Calculations on Ag₃NbS₂TeSe (Cm) (-1% isotropic strain within the (001) plane) with HISS yield a calculated Eg (direct) of 2.752 eV.